r²SCAN (our DFT code) predicts that O adsorbed on a Re/Ir/Re(0001) sandwich structure strained by -2% has an adsorption energy of oxygen at a coverage of 1/4 ML of -3.54 eV, a differential O adsorption energy from 1/4 to 1/2 ML of -3.51 eV, an oxygen adsorption energy for the coverage step from 1/2 to 1 ML of -3.06 eV and an O–surface stretching frequency at 1/4 ML of 551 1/cm.
r²SCAN (VASP, relaxed) gives substitutional In on Si site 1 of plane 3, with 4 Si nearest neighbors, in sample 3 of an amorphous Ti₀.₃₃Si₀.₆₇ contact to Si an impurity segregation energy from the bulk of -0.205 eV, an electron SBH shift of 0.459 eV and a dopant-induced volume change of 5.36 Å³.
PET-MAD (a learned potential) predicts that Al hopping along O-Si⁴⁺-O at a Si(111)/SiO2 interface, model A (around 3: Si-O-Si 117° and 130°) has an E_f (relative to the atom in c-Si) of 2.39 eV and an energy difference for the hop (final minus initial) of -0.329 eV.
r²SCAN (VASP, relaxed) predicts that antimony replacing silicon at site 2 (surrounded by 2 Ge and 2 Si) in atomic layer 2 of sample 1 of an amorphous Ni₀.₅₀(Si,Ge)0.50 contact on Si₀.₅Ge₀.₅ has an impurity segregation energy from the bulk of -0.859 eV, an electron SBH shift of -0.289 eV and a dopant-induced volume change of 9.75 Å³.
DFT (r2SCAN) predicts that substitutional Ga on Si site 1 of plane 3, with 4 Si nearest neighbors, in sample 17 of an amorphous Ti₀.₅₀Si₀.₅₀ contact to Si has a dopant-induced volume change of -0.212 Å³, an energy remaining after the dopant is removed of 0.00072 eV and a residual volume change after dopant removal (absolute value) of 0.31 Å³.
HSE06 (our DFT code) predicts that O on Ni–Co–Ni(111) has an adsorption energy of oxygen at a coverage of 1/4 ML of -2.17 eV and a change in work function at a coverage of 1/4 monolayer of 1.6 eV.
r²SCAN (our DFT code, four layers) gives O-covered W(110) under a strain of +1% an adsorption energy of oxygen at a coverage of 1/4 ML of -4.41 eV and a change in work function at a coverage of 1/4 monolayer of -0.10 eV.
r²SCAN (VASP, relaxed) gives B in a void of the film (site 3, with 3 Ti, 4 Ge and 1 Si as neighbours) at a contact of amorphous Ti0.50(Si,Ge)0.50 on Si0.5Ge0.5, sample 16 an impurity segregation energy from the bulk of 0.0926 eV, an electron SBH shift of 0.0185 eV and a dopant-induced volume change of 9.91 Å³.
r²SCAN (VASP, on a learned potential's structure, mesh ang: 32) gives a Σ13(320) grain boundary in Rh with S at interstitial site 1, Si at the roomy substitutional site and S at the tight substitutional site a per-defect segregation energy of -1.12 eV and an interfacial energy of the grain boundary of -0.507 J m⁻².
PET-MAD (a learned potential) predicts that a (101̄2) grain boundary in Ru with O at interstitial site 1, in a 2-fold supercell has a per-defect segregation energy of -0.543 eV and an excess volume V_ex of 0.260 Å.
DFT (r2SCAN) gives Sb for Si in plane 3 (site 1, with 4 Si as neighbours) at a contact of amorphous Ti0.50Si0.50 on Si, sample 7 a dopant-induced volume change of 8.40 Å³, an energy remaining after the dopant is removed of 0.00051 eV and a residual volume change after dopant removal (absolute value) of 0.051 Å³.
r²SCAN (VASP, free layers: 2, k points: 12, layers: 4) gives O on Zr–Sc–Zr(0001) an adsorption energy of oxygen at a coverage of 1/4 ML of -6.32 eV, a differential O adsorption energy from 1/4 to 1/2 ML of -5.94 eV, an oxygen adsorption energy for the coverage step from 1/2 to 1 ML of -5.30 eV, a change in work function at a coverage of 1/4 monolayer of -0.19 eV and an O–surface stretching frequency at 1/4 ML of 416 1/cm.
the mean of r²SCAN and BEEF-vdW gives the O/Nb(110) adsorption system an adsorption energy of oxygen at a coverage of 1/4 ML of -4.78 eV, a differential O adsorption energy from 1/4 to 1/2 ML of -4.58 eV, an oxygen adsorption energy for the coverage step from 1/2 to 1 ML of -3.86 eV, a change in work function at a coverage of 1/4 monolayer of -0.08 eV, an O–surface stretching frequency at 1/4 ML of 465 1/cm and a layer inversion energy for the two outermost layers under adsorbed oxygen of 0.00 eV per atom.
kinetic Monte Carlo on the mean of r²SCAN and BEEF-vdW gives oxygen on Pd_ML/Au(111) exposed to 1000 L O₂ at 200 K an oxygen surface coverage of 0.24 ML.
kinetic Monte Carlo on PET-MAD (a learned potential) predicts that O/Ru(0001) (1 L O₂ at 350 K) has an oxygen surface coverage of 0.29 ML.
CCSD(T) (PySCF, jul-cc-pV(D+d)Z) predicts that H₃Si–SiH₃ bond insertion by GeH(NH₂) has a ΔE‡ for insertion of 87.34 kJ/mol, an overall reaction energy of -82.06 kJ/mol and an E_T − E_S of the attacking species of 183.70 kJ/mol.
HSE06 + spin-orbit coupling (our DFT code) gives antimony replacing silicon at site 2 (surrounded by 1 Ge and 3 Si) in atomic layer 3 of sample 4 of an amorphous Ti₀.₃₃(Si,Ge)0.67 contact on Si₀.₅Ge₀.₅ an impurity segregation energy from the bulk of -0.561 eV and an electron SBH shift of -0.455 eV.
r²SCAN (VASP, relaxed) predicts that a-Ti₀.₃₃(Si,Ge)0.67/Si₀.₅Ge₀.₅ contact sample 4 with In incorporated on Ge site 4 (layer 3, neighbouring atoms: 1 Ti, 1 Ge, 3 Si) has an impurity segregation energy from the bulk of -0.563 eV, an electron SBH shift of 0.437 eV and a dopant-induced volume change of 6.50 Å³.
hybrid DFT (HSE06) gives P diffusion along the Si³⁺-Si³⁺-O path at the Si(001)/SiO₂ interface (model B, entry 2, Si-Si bond length 2.26 Å, Si-O-Si bond angle 125°) an E_f (relative to the atom in c-Si) of 3.00 eV and an energy difference for the hop (final minus initial) of 0.778 eV.
PET-MAD (a learned potential) gives oxygen on Mo(110) an adsorption energy of oxygen at a coverage of 1/4 ML of -5.10 eV, a differential O adsorption energy from 1/4 to 1/2 ML of -4.83 eV, an oxygen adsorption energy for the coverage step from 1/2 to 1 ML of -4.21 eV and an O–surface stretching frequency at 1/4 ML of 478 1/cm.
the mean of r²SCAN and BEEF-vdW gives oxygen on +2%-strained Ta_ML/W/Mo(110) an adsorption energy of oxygen at a coverage of 1/4 ML of -4.92 eV, a change in work function at a coverage of 1/4 monolayer of -0.14 eV and a layer inversion energy for the two outermost layers under adsorbed oxygen of 0.39 eV per atom.
the mean of r²SCAN and BEEF-vdW predicts that O-covered Os(0001) under a strain of +5% has an adsorption energy of oxygen at a coverage of 1/4 ML of -2.86 eV, a differential O adsorption energy from 1/4 to 1/2 ML of -2.23 eV, an oxygen adsorption energy for the coverage step from 1/2 to 1 ML of -1.81 eV, a change in work function at a coverage of 1/4 monolayer of 0.00 eV, an O–surface stretching frequency at 1/4 ML of 441 1/cm and a layer inversion energy for the two outermost layers under adsorbed oxygen of 0.00 eV per atom.
r²SCAN (VASP, relaxed) gives P_Si in the film at the a-Ni₀.₅₀Si₀.₅₀/Si interface (sample 3, site 10, neighbors: 7 Ni, 2 Si) an impurity segregation energy from the bulk of -0.0847 eV, an electron SBH shift of -0.0394 eV and a dopant-induced volume change of 0.314 Å³.
r²SCAN (our DFT code, on a learned potential's structure) gives a Σ13(510) boundary in tungsten with hydrogen occupying interstice 1 and fluorine replacing the host atom at the loose site a specific resistance γ_R of 2.274 fΩ m².
PET-MAD (a learned potential) gives a (112̄3) GB in Ru (configuration 2) with interstitial S at site 1 a per-defect segregation energy of -2.25 eV and an excess volume V_ex of 0.570 Å.
a tunnelling model on HSE06 + spin-orbit coupling predicts that aluminum replacing silicon at site 2 (surrounded by 2 Ge and 2 Si) in atomic layer 2 of sample 5 of an amorphous Ti₀.₅₀(Si,Ge)0.50 contact on Si₀.₅Ge₀.₅ has a log10(ρc [Ω·cm²]) of -9.30.
LDA (CP2K, unrelaxed, basis: double-ζ polarised, mesh ang: 28, transmission mesh ang: 130) predicts that a Σ5(310) grain boundary in Cu, second form has a specific resistance γ_R of 0.2042 fΩ m².
OrbMol (a learned potential, on PBE0 structures) gives ClH₂Si–OCH₃ bond insertion by Al(SiH₃) a complex binding energy of 26.90 kJ/mol, a ΔE‡ for insertion of 17.86 kJ/mol and an overall reaction energy of -137.87 kJ/mol.
BEEF-vdW (Quantum ESPRESSO, free layers: 2, k points: 12, layers: 4, spin orbit: False) predicts that oxygen on a monolayer of Ta on Nb on Ta(110) has an adsorption energy of oxygen at a coverage of 1/4 ML of -4.95 eV and a change in work function at a coverage of 1/4 monolayer of -0.28 eV.
r²SCAN (CP2K, on a learned potential's structure, mesh: 2, spin orbit: False) predicts that the lead atom hopping via Si⁰–Ge–O, where germanium takes the place of Si³⁺, in model A of the +2.5%-strained Si(001)–SiO₂ interface (entry no. 1, Si–Si distance 2.39 Å, Si–O–Si angle 118°) has an E_f (relative to the atom in c-Si) of 2.50 eV and an energy difference for the hop (final minus initial) of -1.11 eV.
PET-MAD (a learned potential) gives the Cu Σ27(115) GB with S segregated to the small-volume substitutional site a per-defect segregation energy of -0.0883 eV and an excess volume V_ex of 1.32 Å.
PET-MAD (a learned potential) gives a Σ5(210) grain boundary in iridium with sulfur segregated to interstitial site 1 a per-defect segregation energy of -1.40 eV, an interfacial energy of the grain boundary of 0.0417 J m⁻² and an excess volume V_ex of 0.938 Å.